When BeAg2GeTe3S (P1) (lattice fixed to that of BeAg2SnTe3S) is calculated with HSE06, the calculated smallest direct gap is 1.358 eV and the median optical transition energy E_med is 4.735 eV. We ran r²SCAN on MnCo2Pt5 (Cmmm) and found that its DOS near E_F (about ±0.2 eV) is 0.767 states/eV per atom, its DOS spin polarization near E_F is -19.75 % and its largest local spin magnetic moment μ_spin is 3.888 Bohr magnetons. We ran r²SCAN+SOC on AuBe5-type UNi5 (+3% (001) biaxial strain) and found that its energy relative to the unstrained structure is 18.10 meV per atom and its half-trace of the in-plane stress tensor (compression negative) is 7.407 GPa. When Au3Cu3Ga2 (Pmmm) is calculated with HSE06 (remark: doubtful: it relaxed to a cell whose proportions differ from the given one's by over 8%), the wavenumber of the lowest-lying optical phonon at the Brillouin zone centre (negative if imaginary) is 38.55 cm-1. We ran LDA on LaFeC2 (Cc) and found that its DOS near E_F (about ±0.2 eV) is 0.647 states/eV per atom and its largest local spin magnetic moment μ_spin is 0.000 Bohr magnetons. We ran LDA on Mn3Fe2Pt (P3m1) (remark: not the ground state) and found that its DOS near E_F (about ±0.2 eV) is 1.690 states/eV per atom, its DOS spin polarization near E_F is 4.07 % and its largest local spin magnetic moment μ_spin is 2.936 Bohr magnetons. When Ag5Al6 (Immm) is calculated with TM, the DOS near E_F (about ±0.4 eV) is 0.322 states/eV per atom. We ran PBEsol+D3 on Cd7S3Te4 (R3m) and found that its volume per atom is 29 A^3/atom. When IrCu7 (P-6m2) is calculated with r²SCAN, the lattice parameter a is 4.085 Å, the cell parameter along the c axis is 7.296 Å, the mass density is 10.03 g cm⁻³ and the average nearest-neighbor distance ⟨d_NN⟩ is 2.368 Å. We ran vdW-DF on Sc4MgZnGa2 (P4/mmm) (remark: doubtful: it includes the strain energy of another functional's geometry) and found that its E_f is -0.4 eV per atom. When VSn2S4Se2 (C2/m) is calculated with r²SCAN+rVV10 (remark: doubtful: it includes the strain energy of another functional's geometry), the E_f is -0.6 eV per atom. We ran r²SCAN+D3(BJ)-ATM on CTe2 (P4_2/mnm) and found that its volume per atom is 37 A^3/atom. When CBr2Se4 (Pna21) (at 0.5 GPa) is calculated with r²SCAN+D3(BJ), the largest C–ligand distance in the first coordination shell is 1.853 Å and the ΔV/V is -3.443 %. We ran MACE-MPA-0 (machine-learned potential) on SiGe7 (P-4m2) (+3% [001] uniaxial strain) and found that its energy relative to the unstrained structure is 5.135 meV per atom and its σ (uniaxial, tension positive) is 2.372 GPa. When MnSnSe4 (P2/m) (↑↑↓↓) is calculated with HSE06, the DOS near E_F (about ±0.4 eV) is 0.173 states/eV per atom and the largest local spin magnetic moment μ_spin is 3.695 Bohr magnetons. When Ti7Ga2O6 (C2/m) is calculated with PET-OMat-S (machine-learned potential), the compression modulus is 160 GPa. We ran r²SCAN-L on MgCd2Zn2O5 (P1) (P1 order) (remark: doubtful: it includes the strain energy of another functional's geometry) and found that its energy difference ΔE with respect to the Imm2 ordered configuration is 4.182 meV per atom. When KNp2Te6 (Immm) is calculated with WC (remark: doubtful: the k-mesh, or the interpolation on it, may be too coarse), the net magnetic moment μ is 0.7 μB per atom. When HfPSe (Immm) is calculated with PBEsol, the E_f is -1.2 eV per atom. We ran r²SCAN+rVV10 on Bi4Se7S (Cm) (-2.4% [010] uniaxial strain) and found that its hole effective mass (harmonic mean over directions) is 0.259 m₀. We ran PBEsol on Hf2NbTl (Cmcm) and found that its compression modulus is 125 GPa. When Mg3HfTi2Ag6 (Cmmm) (-2% [100] uniaxial strain) is calculated with r²SCAN, the largest Mg–ligand distance in the first coordination shell is 3.047 Å and the mean strain normal to the load axis is 0.847 %. When ZrV2O6 (Cm) (up-up-down spin configuration) is calculated with HSE06, the largest local spin magnetic moment μ_spin is 0.978 Bohr magnetons. When VSSe (Cm) is calculated with rev-vdW-DF2, the E_f is -0.9 eV per atom.